DFT results

When CaPdAs2 (Cmcm) is calculated with r²SCAN+rVV10, the net magnetization is 0.0 μ_B/atom. When orthorhombic niobium dioxide chloride (Ama2) is calculated with optB86b-vdW, the net magnetization is 0.0 μ_B/atom. We ran DFT-LDA on AgPd2Te3Se3 (R3) and found that its net magnetization is 0.0 μ_B/atom. We ran r²SCAN+rVV10 on hexagonal CsY4Se5 (P-6m2) and found that its net magnetization is 0.0 μ_B/atom. When monoclinic BaZnSb2 (P21/m) is calculated with r²SCAN+rVV10, the net magnetization is 0.0 μ_B/atom. When tetragonal ThGe2N4 (I-4) is calculated with r2SCAN meta-GGA, the net magnetization is 0.0 μ_B/atom. We ran r2SCAN meta-GGA on K2NaCu3As2 (R3m) and found that its net magnetization is 0.0 μ_B/atom. When tetragonal strontium hydride iodide (P4/nmm) is calculated with r²SCAN+rVV10, the net magnetization is 0.0 μ_B/atom. We ran r2SCAN meta-GGA on rhombohedral NaSnS2 (R-3m) and found that its net magnetization is 0.0 μ_B/atom. We ran r²SCAN+rVV10 on orthorhombic Sr2SnSe4 (Ama2) and found that its net magnetization is 0.0 μ_B/atom. We ran r2SCAN meta-GGA on trigonal LiCrS2 (P-3m1) and found that its net magnetization is 0.0 μ_B/atom. We ran r2SCAN meta-GGA on tetragonal CeRu2Ga2B (P4/mmm) (remark: the magnetic order is undecided) and found that its net magnetization is 0.0 μ_B/atom.